First-principles data

We ran EAM (force field) on orthorhombic FeCoNi (Imm2) ([010] axis strained uniaxially by -0.5%) and found that its ΔE vs. the undeformed cell is 0.064 meV atom⁻¹ and its axial stress under uniaxial loading (tensile positive) is -0.380 GPa.
When trigonal ordered W₀.₅Mo₀.₅SeTe (P3m1) is calculated with PBE+D3(BJ), the calculated band gap E_g is 0.61 eV.
When Hf3ZrSe3STe4 (Cm) (+0.8% uniaxial strain along [010]) is calculated with PBE+D3(BJ), the length of lattice vector a is 26.33 Å, the unit-cell parameter b is 3.808 Å, the cell parameter along the c axis is 6.541 Å, the density is 7.343 g/cm³, the average nearest-neighbor distance is 2.702 Å and the shortest center-to-vertex distance in the S coordination polyhedron is 2.515 Å.
When orthorhombic In₂GaSb₃ (Imm2) is calculated with PBEsol, the E_f is -0.08 eV per atom.